Calculated properties

[r²SCAN] Ti2VTe4 (No. 2), +2.4% biaxial strain parallel to (001): net magnetic moment μ = 0.29 μB per atom
[SevenNet-0 (machine-learned potential)] OsIn3 (P42/mnm): formation energy from the elements = 0.00 eV per atom
[N12] Ni5CuAl4 (No. 123), same cell size and shape as Ni5CuGa4: DOS near EF (about ±0.2 eV) = 0.448 states/eV per atom
[MACE-MPA-0 (machine-learned potential)] MgNb5O12 (No. 5) (remark: without LO-TO splitting): highest Γ-point phonon frequency = 661 1/cm
[PBEsol] ScHf2Fe9 (No. 166), +1.5% biaxial strain parallel to (0001): calculated bandgap = 0.00 eV
[MS1] Cs2PdS2 (Cmc21), -3.6% biaxial strain in the (100) plane: calculated bandgap = 1.57 eV
[vdW-DF-cx] SnSi5C2 (Pmm2), +5.4% shear strain between [010] and [100]: calculated bandgap = 0.00 eV
[r2SCAN+rVV10] C16H48Ge4In2P2 (No. 2): atomic volume = 10.2 A^3/atom
[PET-MAD-S 1.6 (machine-learned potential)] BaSrCa2Zn4Sn4 (C2/m): formation energy from the elements = -0.62 eV per atom
[PBEsol] SrCuCrS3 (No. 11), up-down-up-down spin configuration: maximum local spin moment = 2.746 Bohr magnetons, energy relative to the ferromagnetically initialized state = 14.22 meV per Cr atom
[PET-MAD-S 1.6+D3(BJ) (machine-learned potential)] K2TeBr4I2 (C2/m): formation energy from the elements = -1.28 eV per atom
[mBEEF] CdHgS2 (R3m), -0.75% biaxial strain in the (10-10) plane: atomic volume = 25.8 A^3/atom
[PET-OMat-S (machine-learned potential)] Ag2Cu4Ni3Sn3 (P3m1): lowest zone-centre optic mode frequency (negative when imaginary) = 26.25 1/cm
[HSE06] Cr3Si-type V3Pt, uniaxial [111] strain of -3%: DOS near EF (about ±0.2 eV) = 0.894 states/eV per atom
[r²SCAN] LaRuOsSi2 (No. 119): stiffness matrix element C33 = 167.9 GPa, stiffness matrix element C44 = 81.08 GPa, Poisson's ratio (Voigt–Reuss–Hill average) = 0.239, longitudinal wave velocity of the polycrystalline aggregate = 5.206 km/s, transverse wave speed cT in a polycrystalline solid = 3.050 km/s, elastic Debye temperature θD = 384.7 K
[CHGNet 0.3.0 (machine-learned potential)] CuMoF6 (P3): atomic volume = 14.2 A^3/atom